Computed values

h-boron nitride, O–H complex (O$_{\mathrm{N}}$–H$_{\mathrm{i}}$), at the measured lattice, charge 0, atom: N with 3 B at 1.42 to 1.49 Å, 2.3 Å from the defect by r²SCAN => net Bader charge on N in the ground state -2.21 e, shift in the QTAIM atomic charge of N from its value in the defect-free crystal 0.01 e
Si$_{3}$N$_{4}$(10$\bar{1}$0) (β phase, NH$_{2}$: 4.5 nm⁻², NH: 4.5 nm⁻²), surface N atom (bonded to 2 H, and to O of the adsorbate; donating an H bond to N; 0.6 Å above the adsorbate-free surface's top heavy atom) beside reacted O3 (split into H2NO (with NH2 from the slab, with no bond to the surface) and O2 (on Si)), at a coverage of 0.76/nm² by r2SCAN on r2SCAN+rVV10 geometries (remark: other products may be lower) => net Bader charge of the nitrogen atom in the ground state -0.43 e
clean GaN(10$\bar{1}$0) surface, surface N atom (bonded to 3 Ga, and to C of the adsorbate; 0.1 Å above the adsorbate-free surface's top heavy atom) beside reacted hexafluoroacetylacetone (enol) (split into C5HF6O2 (on Ga and N) and H (on N)), at a coverage of 1.01/nm² by r2SCAN on r2SCAN+rVV10 geometries (remark: other products may be lower) => net Bader charge of the nitrogen atom in the ground state -1.38 e, final-state partial charge on N from Bader analysis, including the charge of the core hole -1.23 e
wurtzite aluminium nitride, S–Si complex (S$_{\mathrm{N}}$–Si$_{\mathrm{Al}}$), in the q = 0 charge state by r²SCAN => ⟨q$_{Bader}$⟩ over 3 N atoms at 2.1 Å from the defect centre -2.37 e, ⟨q$_{Bader}$⟩ over 4 Al atoms at 2.9 Å from the defect centre 2.38 e, Bader partial charge q on one nitrogen atom lying 3.0 Å from the defect center -2.39 e, ⟨q$_{Bader}$⟩ over 3 Al atoms at 3.4 Å from the defect centre 2.40 e, Bader partial charge q on one aluminum atom lying 3.5 Å from the defect center 2.39 e, ⟨q$_{Bader}$⟩ over 3 N atoms at 4.2 Å from the defect centre -2.39 e